the aqueous cleavage of the Si-N bond of Si(NH2)F2-NHSiH3 (a cluster model of silicon nitride) by F⁻ with NH4⁺, 3 further explicit waters, etchant at 1 mol/L, its parts already together, associative path | r2SCAN-D4/SMD//B3LYP-D4 (remark: this method missed its lab check; the change with temperature is unreliable; probably overstates the barrier, as another protonated group would leave first; ωB97M-V's Si-N barriers are far below those from measured etch rates) | log10(k_Eyring/s⁻¹) per bond at 80 °C with 1 mol/L pre-associated etchant 7.7
gas-phase ligand-exchange reaction Si(CH2CH3)3(CH3) + Zn(C2H5)2 → Si(CH2CH3)4 + Zn(C2H5)(CH3) | transition-state theory with Eckart tunneling on ωB97M-V//ωB97X-D3(BJ) (remark: not checked against measurements) | log10 of the fraction of collisions leading to reaction at 100 °C (high-pressure limit) -36.7 | log10 of the fraction of collisions leading to reaction at 200 °C (high-pressure limit) -30.6 | log10 of the fraction of collisions leading to reaction at 300 °C (high-pressure limit) -26.6 | log10 of the fraction of collisions leading to reaction at 400 °C (high-pressure limit) -23.7
hydroxylated monoclinic HfO2(-111), with 2.3 terminal OH and 2.3 bridging OH per nm², band of the antisymmetric Mo-O stretch of O bonded to Hf and Mo (the higher in wavenumber of 2 such; 2 modes per cell) at the reacting site after the step O-H* + O-MoO2Cl* → (O)2MoO2* + HCl (earlier: MoO2Cl2 binds at O-H and loses Cl as HCl), 1.3 nm² cell | r2SCAN+rVV10 (remark: such values missed their lab check in r2SCAN+rVV10; other bonds also changed, which the equation doesn't show; the product may have lower forms) | intensity-weighted ⟨ν̃_harm⟩ 778 1/cm | harmonic wavenumber ν̃ of the deuterated analogue (D instead of H) 753 1/cm
tetragonal (P42/nmc) ZrO2 with Ba on 6.25% of the cation sites and W on 6.25% of the cation sites, stress-free, one quasi-random Zr28Ba2W2O64 cell | r2SCAN+rVV10 (remark: the tetragonal cell is distorted, and is tetragonal only on average) | mean interatomic distance from Ba to its bonded neighbors 2.559 Å
gaseous N2H, name: diazenyl radical | binary-encounter-Bethe (BEB) theory on G0W0 levels//ωB97X-D3(BJ) (remark: not checked against measurements) | electron ionization (EI) cross-section peak energy 88 eV
β-Ga2O3 in C2/m, C on O's site next to Zr on Ga's site, charge -1, on the Ga site with 6 O at 1.94 to 2.08 Å and the O site with 4 Ga at 1.87 to 2.08 Å, atom: Zr with 5 O at 2.02 to 2.30 Å and 1 C at 2.10 Å, part of the defect | r2SCAN | ground-state partial charge on zirconium from Bader analysis 2.52 e
polar orthorhombic (Pca21) ZrO2 with Ti on 12.5% of the cation sites, (001) film at 0% biaxial strain, one quasi-random Zr28Ti4O64 cell, uniform polarization reversal with oxygen crossing the cation planes, through Pbcm | HSE06 on r2SCAN+rVV10 geometries (remark: not checked against measurements) | energy barrier to polarisation reversal, ΔE_b 142.5 meV per formula unit
rutile (titanium(IV) oxide), Rh incorporated on the Ti sublattice, charge +2, spin 3/2, about C2 symmetry, nucleus: Ti with 6 O at 1.80 to 2.19 Å, 3.07 Å from the atom with the most spin, mean of 2 alike | DD-PBE0 on HSE06 geometries (remark: the ground state is unsure) | atomic spin population (Voronoi partitioning) -0.004 electrons
amorphous ternary oxide containing gallium and zinc in a mole ratio of 1 to 1, O atom (bonded to 2 Ga and 1 Zn; 2.69 Å from the defect) at interstitial H (charge +1; as a hydroxyl; nearest metals Zn at 2.2 Å, Ga at 2.3 Å, Zn at 2.4 Å, Zn at 2.6 Å and Ga at 2.6 Å) | HSE06 on r2SCAN geometries (remark: such values missed their lab check; a learned potential made the glass) | electric quadrupole coupling constant C_Q of the O-17 nucleus 6.33 MHz
CH2CHCH2* → CH2CHCH* + H* on Rh(100) | rev-vdW-DF2 (remark: this method missed its lab check) | E_TS − E_IS, with the adsorbed reactant as initial state 0.35 eV
unpassivated Ta(110) surface, reaction WF5* → WF4* + F* (further dissociation; following WF6 → WF5* + F*; the grafted W is bonded to four Ta of the surface), 1.23 nm² supercell | r2SCAN+rVV10 (remark: the starting surface has a lower form) | d(W–F) at the TS (bond cleaved) 2.16 Å | lower bound on ν‡ (imaginary mode, absolute value) 27 1/cm
cubic boron monoarsenide in F-43m, Au incorporated on the B sublattice | r2SCAN | net atomic charge of Au from Bader analysis, defect charge state +1 -0.38 e | net atomic charge of Au from Bader analysis, defect charge state 0 -0.47 e | net atomic charge of Au from Bader analysis, defect charge state -1 -0.52 e | net atomic charge of Au from Bader analysis, defect charge state -2 -0.59 e